{"formula": "Y3SbO7", "sg": "No. 63", "case": "Hf_Y defect (8-fold site), substituted fraction x = 1/12", "xc": "PBEsol", "remark": "doubtful: two programs disagree under PBEsol", "substitution energy E_sub [eV]": 2.09}
{"formula": "Y2Rh3Si", "sg": "P63/mmc", "xc": "optB88-vdW", "DOS near EF (about ±0.4 eV) [states/eV per atom]": 0.520}